{"formula": "reaction Rh(C2H4)2(acac)* + O* → Rh(C2H4)2* + CH3C(O)2CHC(CH3)O* on Rh(100)", "case": "acac: acetylacetonate", "xc": "harmonic transition-state theory on RPBE//rev-vdW-DF2", "remark": "only an estimate, as no saddle converged", "log10 of the forward rate constant in s⁻¹ (200 °C, per site at unit coverages)": -2.5, "log10 of the forward rate constant in s⁻¹ (300 °C, per site at unit coverages)": 0.2, "log10 of the forward rate constant in s⁻¹ (400 °C, per site at unit coverages)": 2.1, "log10 of the backward rate constant in s⁻¹ (300 °C, per site at unit coverages)": -2.7}
{"formula": "CH3OH* → CH2OH* + H* step on the (001) face of Al/Cu-terminated η2-CuAl, indexed with b < c < a", "xc": "harmonic transition-state theory on r²SCAN+rVV10//rev-vdW-DF2", "remark": "the same calculation in rev-vdW-DF2 missed its lab check on barriers", "log10 of the forward rate constant in s⁻¹ (200 °C)": -3.5, "log10 of the forward rate constant in s⁻¹ (300 °C)": -0.9, "log10 of the forward rate constant in s⁻¹ (400 °C)": 1.0, "log10 of the backward rate constant in s⁻¹ (300 °C, per site at unit coverages)": -0.5, "log10 of the reaction probability per collision from the gas (300 °C)": -7.8}
{"formula": "dissociation of adsorbed Hf(NH3)Cl2 into adsorbed Hf(NH3)Cl and Cl on the Hf/N-terminated HfN(100) surface", "xc": "harmonic transition-state theory on rev-vdW-DF2", "remark": "this method missed its lab check on barriers", "log10 of the forward rate constant in s⁻¹ (200 °C)": 2.6, "log10 of the forward rate constant in s⁻¹ (300 °C)": 4.3, "log10 of the forward rate constant in s⁻¹ (400 °C)": 5.5}
{"formula": "surface Co(CH2CHCH2)(CO)3 splitting into Co(CO)3 and CH2CHCH2, all adsorbed, on Co/Si-terminated CoSi(100) precovered with 5.1 CH3 per nm²", "case": "1.56 nm² of surface per periodic cell", "xc": "harmonic transition-state theory on optB88-vdW//rev-vdW-DF2", "remark": "the same calculation in rev-vdW-DF2 missed its lab check on clean surfaces' barriers; the barrier may be too high, as the path starts above the reactants' lowest state; may be too fast, as any rise to the separated fragments isn't counted", "log10 of the forward rate constant in s⁻¹ (200 °C)": -3.8, "log10 of the forward rate constant in s⁻¹ (300 °C)": -0.8, "log10 of the forward rate constant in s⁻¹ (400 °C)": 1.2, "log10 of the reaction probability per collision from the gas (300 °C, if the layer doesn't block it)": -8.4}
{"formula": "reaction Ru(acac)2(CO)2* → Ru(CH3C(O)CC(CH3)O)(acac)(CO)2* + H* on Al-terminated RuAl(100) precovered with 11.2 H per nm²", "case": "1.61 nm² cell, acac: acetylacetonate", "xc": "harmonic transition-state theory on RPBE//rev-vdW-DF2", "remark": "the barrier may be far too high, as the path may not begin at the reactant's lowest pose; may be too fast, as any rise to the separated fragments isn't counted", "log10 of the forward rate constant in s⁻¹ (200 °C)": -5.5, "log10 of the forward rate constant in s⁻¹ (300 °C)": -2.3, "log10 of the forward rate constant in s⁻¹ (400 °C)": 0.1}
{"formula": "CHC(O)CC(CH)O* fragmentation step giving CHC(O)CCO* + CH* on an Ir(100) slab", "xc": "harmonic transition-state theory on r²SCAN+rVV10//rev-vdW-DF2", "remark": "the same calculation in rev-vdW-DF2 missed its lab check on barriers", "log10 of the forward rate constant in s⁻¹ (200 °C)": 5.1, "log10 of the forward rate constant in s⁻¹ (300 °C)": 6.6, "log10 of the forward rate constant in s⁻¹ (400 °C)": 7.6, "log10 of the backward rate constant in s⁻¹ (300 °C, per site at unit coverages)": 3.3}
{"formula": "reaction Ni(EtCp)2* → Ni(EtCp)* + (EtCp)* on Al/Ni-terminated NiAl(110) precovered with 2.4 (EtCp) per nm²", "case": "1.64 nm² of surface per periodic cell", "xc": "harmonic transition-state theory on r²SCAN+rVV10//rev-vdW-DF2", "remark": "the same calculation in rev-vdW-DF2 missed its lab check on clean surfaces' barriers; the layer rearranges into a higher form than its reference, and a lower one may exist; the search may have missed a lower arrangement of the layer; DFT didn't follow the whole path; the saddle is mainly another motion than the bond's breaking; may be too fast, as any rise to the separated fragments isn't counted", "log10 of the forward rate constant in s⁻¹ (200 °C)": -15.5, "log10 of the forward rate constant in s⁻¹ (300 °C)": -10.7, "log10 of the forward rate constant in s⁻¹ (400 °C)": -7.4, "log10 of the reaction probability per collision from the gas (300 °C, if the layer doesn't block it)": -21.8}
{"formula": "CH3CHC(ads) → CH2CHC(ads) + H(ads) on the Pt(111) surface", "xc": "harmonic transition-state theory on RPBE//rev-vdW-DF2", "log10 of the forward rate constant in s⁻¹ (200 °C)": 3.6, "log10 of the forward rate constant in s⁻¹ (300 °C)": 5.2, "log10 of the forward rate constant in s⁻¹ (400 °C)": 6.4, "log10 of the backward rate constant in s⁻¹ (300 °C, per site at unit coverages)": 8.0}
{"formula": "loss of one H atom from adsorbed CH3CH(CH3)OH to the Mo(110) surface, leaving CH3CH(CH2)OH* and H*, at an oxygen precoverage of 10.7 atoms per nm²", "case": "1.12 nm² of surface per periodic cell", "xc": "harmonic transition-state theory on r²SCAN+rVV10//rev-vdW-DF2", "remark": "the same calculation in rev-vdW-DF2 missed its lab check on clean surfaces' barriers; the layer has a lower arrangement that the search missed; the barrier may be too high, as the path starts above the reactants' lowest state; may be too fast, as any rise to the separated fragments isn't counted", "log10 of the forward rate constant in s⁻¹ (200 °C)": -2.4, "log10 of the forward rate constant in s⁻¹ (300 °C)": 0.1, "log10 of the forward rate constant in s⁻¹ (400 °C)": 1.9}
{"formula": "dissociation of adsorbed SiF3CH3 into adsorbed SiF2CH3 and F on the Si/Ti-terminated Ti5Si3(0001) surface", "xc": "harmonic transition-state theory on r²SCAN+rVV10//rev-vdW-DF2", "remark": "the same calculation in rev-vdW-DF2 missed its lab check on barriers; run without spin, with rev-vdW-DF2's change with spin added; the program warned about an electronic state", "log10 of the forward rate constant in s⁻¹ (200 °C)": 11.8, "log10 of the forward rate constant in s⁻¹ (300 °C)": 12.0, "log10 of the forward rate constant in s⁻¹ (400 °C)": 12.1, "log10 of the backward rate constant in s⁻¹ (300 °C, per site at unit coverages)": -2.0, "log10 of the reaction probability per collision from the gas (300 °C)": 0.0}
{"formula": "the reaction CH3CH2CH* → CH3CH2C* + H* on Al-terminated D023-ZrAl3(110)", "xc": "harmonic transition-state theory on r²SCAN+rVV10//rev-vdW-DF2", "remark": "the same calculation in rev-vdW-DF2 missed its lab check on barriers", "log10 of the forward rate constant in s⁻¹ (200 °C)": 1.6, "log10 of the forward rate constant in s⁻¹ (300 °C)": 3.7, "log10 of the forward rate constant in s⁻¹ (400 °C)": 5.1, "log10 of the backward rate constant in s⁻¹ (300 °C, per site at unit coverages)": 6.5}
{"formula": "reaction Ni(tmeda)Cl* + AlH(CH3)2Cl* → Ni(tmeda)(CH3)Cl* + AlH(CH3)Cl* on Al-terminated Ni2Al3(10-11)", "case": "tmeda: tetramethylethylenediamine", "xc": "harmonic transition-state theory on RPBE//rev-vdW-DF2", "remark": "the barrier may be far too high, as the path may not begin at the reactant's lowest pose", "log10 of the forward rate constant in s⁻¹ (200 °C, per site at unit coverages)": -7.0, "log10 of the forward rate constant in s⁻¹ (300 °C, per site at unit coverages)": -3.5, "log10 of the forward rate constant in s⁻¹ (400 °C, per site at unit coverages)": -1.0}
{"formula": "reaction Ta(NH2)(Cp)* → TaCp(NH)* + H* on N-terminated ε-TaN(10-11)", "xc": "harmonic transition-state theory on rev-vdW-DF2", "remark": "this method missed its lab check on barriers; the barrier may be too low, as DFT didn't follow the whole path", "log10 of the forward rate constant in s⁻¹ (200 °C)": 9.5, "log10 of the forward rate constant in s⁻¹ (300 °C)": 10.1, "log10 of the forward rate constant in s⁻¹ (400 °C)": 10.5, "log10 of the backward rate constant in s⁻¹ (300 °C, per site at unit coverages)": -0.1}
{"formula": "reaction IrCl(CO)3* → IrCl(CO)2* + CO* on Si-terminated IrSi(011) (axes b < a < c) precovered with 3.8 N(CH3)2 per nm²", "case": "1.57 nm² of surface per periodic cell", "xc": "harmonic transition-state theory on RPBE//rev-vdW-DF2", "remark": "it may split as it lands; the saddle has no imaginary mode on a rigid slab; may be too fast, as any rise to the separated fragments isn't counted; the reactant is unbound in this method, so this means little", "log10 of the forward rate constant in s⁻¹ (200 °C)": 12.3, "log10 of the forward rate constant in s⁻¹ (300 °C)": 12.3, "log10 of the forward rate constant in s⁻¹ (400 °C)": 12.3}
{"formula": "loss of one O atom from adsorbed RuOF4 to the Ru(0001) surface, leaving RuF4* and O*, at a hydrogen precoverage of 11.8 atoms per nm²", "case": "1.02 nm² of surface per periodic cell", "xc": "harmonic transition-state theory on r²SCAN+rVV10//rev-vdW-DF2", "remark": "the same calculation in rev-vdW-DF2 missed its lab check on clean surfaces' barriers; may be too fast, as any rise to the separated fragments isn't counted", "log10 of the forward rate constant in s⁻¹ (200 °C)": 10.0, "log10 of the forward rate constant in s⁻¹ (300 °C)": 10.6, "log10 of the forward rate constant in s⁻¹ (400 °C)": 11.0, "log10 of the reaction probability per collision from the gas (300 °C, if the layer doesn't block it)": 0.0}
{"formula": "reaction Ni(dmap)2* + H* → Ni(dmap)* + Hdmap* on Ni/Si-terminated NiSi(111) precovered with 2.6 H per nm²", "case": "1.54 nm² cell, Hdmap: 1-dimethylamino-2-propanol, dmap: 1-dimethylamino-2-propoxide", "xc": "harmonic transition-state theory on rev-vdW-DF2", "remark": "this method missed its lab check on clean surfaces' barriers; the layer rearranges into a higher form than its reference, and a lower one may exist; the barrier may be far too high, as the path may not begin at the reactant's lowest pose; the barrier may be too low, as DFT didn't follow the whole path; may be too fast, as any rise to the separated fragments isn't counted", "log10 of the forward rate constant in s⁻¹ (200 °C, per site at unit coverages)": -12.1, "log10 of the forward rate constant in s⁻¹ (300 °C, per site at unit coverages)": -7.7, "log10 of the forward rate constant in s⁻¹ (400 °C, per site at unit coverages)": -4.6}
{"formula": "the reaction Sc(N(CH3)2)3* → Sc(N(CH3)2)2* + N(CH3)2* on Al/Sc-terminated Al3Sc(111) precovered with 10.3 Sc per nm²", "case": "2.03 nm² cell", "xc": "harmonic transition-state theory on rev-vdW-DF2", "remark": "this method missed its lab check on clean surfaces' barriers; may be too fast, as any rise to the separated fragments isn't counted", "log10 of the forward rate constant in s⁻¹ (200 °C)": 6.0, "log10 of the forward rate constant in s⁻¹ (300 °C)": 7.1, "log10 of the forward rate constant in s⁻¹ (400 °C)": 7.9, "log10 of the reaction probability per collision from the gas (300 °C)": 0.0}
{"formula": "the reaction CH3CHCH2* → CH2CHCH2* + H* on Si-terminated PtSi(011) (axes b < a < c) precovered with 12.7 Pt per nm²", "case": "1.58 nm² cell", "xc": "harmonic transition-state theory on RPBE//rev-vdW-DF2", "remark": "the surface itself rearranges; the layer rearranges into a lower form than its reference; the layer has a lower arrangement that the search missed; counts from the reactant's rearranged layer; the layer is metastable", "log10 of the forward rate constant in s⁻¹ (200 °C)": 5.7, "log10 of the forward rate constant in s⁻¹ (300 °C)": 6.9, "log10 of the forward rate constant in s⁻¹ (400 °C)": 7.8}
{"formula": "the reaction SiBr2CH3* → CH3* + SiBr2* on Mo/Si-terminated tetragonal MoSi2(110)", "xc": "harmonic transition-state theory on r²SCAN+rVV10//rev-vdW-DF2", "remark": "the same calculation in rev-vdW-DF2 missed its lab check on barriers", "log10 of the forward rate constant in s⁻¹ (200 °C)": -3.7, "log10 of the forward rate constant in s⁻¹ (300 °C)": -0.9, "log10 of the forward rate constant in s⁻¹ (400 °C)": 1.1, "log10 of the backward rate constant in s⁻¹ (300 °C, per site at unit coverages)": 4.7}
{"formula": "Al(CH3)2Cl* scission to Al(CH3)2* + Cl* on Al-terminated Al3Ti (110) precovered by 10.0 Cl nm⁻²", "case": "1.4 nm² of surface per periodic cell", "xc": "harmonic transition-state theory on r²SCAN+rVV10//rev-vdW-DF2", "remark": "the same calculation in rev-vdW-DF2 missed its lab check on clean surfaces' barriers; the surface itself rearranges; the layer rearranges into a lower form than its reference; an adsorbed state may be short-lived; counts from the reactant's rearranged layer; may include a further rebuilding of the surface; may be too fast, as any rise to the separated fragments isn't counted; the reactant is unbound in this method, so this means little", "log10 of the forward rate constant in s⁻¹ (200 °C)": 11.4, "log10 of the forward rate constant in s⁻¹ (300 °C)": 11.6, "log10 of the forward rate constant in s⁻¹ (400 °C)": 11.8}
{"formula": "the reaction Al(CH3CH(CH2)CH3)3I* → Al(CH3CH(CH2)CH3)3* + I* on Al/Cu-terminated θ-CuAl2(101)", "xc": "harmonic transition-state theory on rev-vdW-DF2", "remark": "this method missed its lab check on barriers; no saddle was found on the path", "log10 of the forward rate constant in s⁻¹ (200 °C)": 12.3, "log10 of the forward rate constant in s⁻¹ (300 °C)": 12.6, "log10 of the forward rate constant in s⁻¹ (400 °C)": 12.9, "log10 of the backward rate constant in s⁻¹ (300 °C, per site at unit coverages)": 9.5}
{"formula": "WO(CH3)Cl3 + H → WOCl3 + CH4 reaction with all species adsorbed on W(110)", "xc": "harmonic transition-state theory on r²SCAN+rVV10//rev-vdW-DF2", "remark": "the same calculation in rev-vdW-DF2 missed its lab check on barriers; the barrier may be far too high, as the path may not begin at the reactant's lowest pose", "log10 of the forward rate constant in s⁻¹ (200 °C, per site at unit coverages)": -2.0, "log10 of the forward rate constant in s⁻¹ (300 °C, per site at unit coverages)": 0.7, "log10 of the forward rate constant in s⁻¹ (400 °C, per site at unit coverages)": 2.6, "log10 of the backward rate constant in s⁻¹ (300 °C, per site at unit coverages)": -2.3}
{"formula": "reaction Co(CH3N(CH2)CH2CH2N(CH3)CH3)* → Co* + CH3N(CH2)CH2CH2N(CH3)CH3* on Al/Co-terminated CoAl(110) precovered with 2.2 I per nm²", "case": "0.91 nm² of surface per periodic cell", "xc": "harmonic transition-state theory on rev-vdW-DF2", "remark": "this method missed its lab check on clean surfaces' barriers; the barrier may be too high, as the path starts above the reactants' lowest state; only an estimate, as no saddle converged", "log10 of the forward rate constant in s⁻¹ (200 °C)": -3.5, "log10 of the forward rate constant in s⁻¹ (300 °C)": -0.6, "log10 of the forward rate constant in s⁻¹ (400 °C)": 1.4, "log10 of the backward rate constant in s⁻¹ (300 °C, per site at unit coverages)": 2.5}
{"formula": "the reaction SiBr2I* → SiBr2* + I* on Si-terminated Mo5Si3(110)", "xc": "harmonic transition-state theory on RPBE//rev-vdW-DF2", "remark": "further bonds break past the saddle", "log10 of the forward rate constant in s⁻¹ (200 °C)": 11.4, "log10 of the forward rate constant in s⁻¹ (300 °C)": 11.6, "log10 of the forward rate constant in s⁻¹ (400 °C)": 11.8, "log10 of the backward rate constant in s⁻¹ (300 °C, per site at unit coverages)": -1.2}